RPBE on r²SCAN geometries run on Ru monovacancy in a-Ru₇₀Ta₃₀, site average (remark: not checked against measurements; a learned potential made the glass; sites were chosen for an easy hop of the host's atom) finished: E_f (vs. bulk Ru) = 1.74 eV